{"compound": "Ti(CH3)2I2 + Al(CH3)3 → Ti(CH3)3I + Al(CH3)2I TS (ligand exchange, gas phase)", "system": "singlet path", "method": "ωB97X-D3(BJ)", "Ti-I distance (breaking bond) [Å]": 2.95, "Ti-I Mayer bond order (breaking bond)": 0.54, "Al-C distance (breaking bond) [Å]": 2.16, "Al-C Mayer bond order (breaking bond)": 0.60, "Ti-C distance (forming bond) [Å]": 2.24, "Ti-C Mayer bond order (forming bond)": 0.73}
{"compound": "product complex for the gas-phase ligand-exchange reaction TiI4 + In(CH3)3 → Ti(CH3)I3 + In(CH3)2I", "system": "singlet", "method": "ωB97X-D3(BJ)", "Ti-I distance (bond that the reaction breaks) [Å]": 2.77, "Ti-I Mayer bond order (bond that the reaction breaks)": 0.71, "In-C distance (bond that the reaction breaks) [Å]": 4.31, "In-C Mayer bond order (bond that the reaction breaks)": 0.00, "Ti-C distance (bond that the reaction forms) [Å]": 2.01, "Ti-C Mayer bond order (bond that the reaction forms)": 1.26}